Computed values

Task: estimate the ωB97M-V/C-PCM//B3LYP-D4 with no outer waters result for the solution-phase reaction C₆H₈O₇ + [SiO₂(OH)₂]²⁻ → H₂O + [Si(C₆H₅O₇)(OH)₃]²⁻ (solvent: water) (ligand, in any protonation state: citrate) (remark: not checked against measurements, and ωB97M-V/SMD's mean absolute error on binding constants is 8.1 log units).
Answer: logarithm of the equilibrium constant (log_10 K) at 25 °C 34.7

Task: estimate the LAK with a full core hole on r²SCAN geometries result for an O atom (neighbours Zn at 2.02 Å (which has 4 O), In at 2.11 Å (6 O), In at 2.14 Å (6 O), In at 2.19 Å (6 O)) in amorphous In-Zn mixed oxide with a molar In-to-Zn ratio of 1:1 (defect-free, melt-quenched sample 3, broadened by 1 eV, energy scale aligned to the experimental peak of ZnO) (remark: not checked against measurements; a learned potential made the glass).
Answer: cross-section at the top of the only O K-edge NEXAFS peak 0.93 Mb

Task: estimate the ωB97M-V//PBE0-D3(BJ) result for the gas-phase reaction SiH3(NEtMe) → SiH4 + MeN=CHMe (remark: not checked against measurements).
Answer: ΔH‡ (298 K), one step 300.1 kJ/mol, one-step activation free energy at 298 K and 1 bar 301 kJ/mol, one-step activation free energy at 500 K and 1 bar 301 kJ/mol and one-step activation free energy at 700 K and 1 bar 301 kJ/mol

Q: What does PBE0-D3(BJ)/SMD//B3LYP-D4 with no outer waters give for the aqueous conversion of [Zn(C3H5NO2S)(H2O)2] (distorted trigonal bipyramidal, singlet, ligand bound by 1 amine N, 1 carboxyl O and 1 thiol S) to [Zn(C3H5NO2S)(H2O)4] (octahedral, singlet, ligand bound by 1 amine N and 1 thiol S) (balanced by liquid water; ligand, in any protonation state: L-cysteinate) (remark: not checked against measurements)?
A: The change in standard Gibbs free energy at 25 °C is 15.0 kJ/mol.

Q: What does HSE06 hybrid DFT give for Mg₃Pt₂Al [Fd3̄m] (geometry optimized at the r²SCAN level)?
A: The ρ₀λ product (constant mean free path approximation) is 18.3 ×10⁻¹⁶ Ω m².

Task: estimate the r2SCAN meta-GGA result for an In atom (bonded to 5 O; 3.58 Å from the defect) at interstitial H (charge +1; as a hydroxyl; nearest metals Ga at 2.4 Å, Ga at 2.7 Å, Zn at 2.7 Å, Ga at 2.8 Å and Ga at 3.2 Å) in amorphous InGaZnO4 (remark: not checked against measurements; a learned potential made the glass; includes a lasting rearrangement of the glass; without the cell's charged background, about 0.2 eV higher per unit of positive charge; with the core hole its sign may differ).
Answer: In 1s BE shift (initial state only) vs. mean In BE of the defect-free film 0.08 eV and initial-state In 1s core-level shift (CLS) from the same atom's binding energy in the pristine structure -0.17 eV

Task: estimate the r²SCAN-D4/SMD//B3LYP-D4 result for the aqueous cleavage of the Sb-O bond of Sb(OH)2-OSb(OH)2 (a cluster model of the native oxide of a III-V compound of Sb) by water (in neat water with 3 additional explicit waters, associative route) (remark: this method missed its lab check; in ωB97M-V/SMD it lies below a neighboring minimum, so is no barrier from that side).
Answer: ΔG‡(TS2, H transfer) measured from the separated reactants at 25 °C 44.4 kJ/mol

Task: estimate the ωB97X-D3(BJ) result for the precursor complex in the gas-phase ligand metathesis of AlCl₃ with Al(CH₃)₃ giving Al(CH₃)Cl₂ and Al(CH₃)₂Cl (multiplicity: singlet).
Answer: Al–Cl distance (bond broken in the reaction) 2.10 angstrom, MBO of the Al–Cl bond that breaks in the reaction 1.17, Al–C distance (bond broken in the reaction) 1.99 angstrom, MBO of the Al–C bond that breaks in the reaction 0.89, d(Al–C) for the bond formed by the reaction 2.24 angstrom and Mayer bond order of the new Al–C bond made by the reaction 0.49